monoclinic ZnN₂H₄Te [P2₁] by r²SCAN+rVV10 -> E_exf 25.3 meV/Å^2, E_exf 45 meV atom⁻¹, ionisation energy I of the free-standing layer 3.04 eV, electron affinity of the monolayer 0.61 eV
monoclinic C₁₆H₁₂CoN₂O₆ [P2₁/c] by r²SCAN+rVV10 -> E_exf 36.8 meV/Å^2, E_exf 24 meV atom⁻¹, ionisation energy I of the free-standing layer 7.85 eV, electron affinity of the monolayer 6.14 eV, M_tot (monolayer) 3 μB per formula unit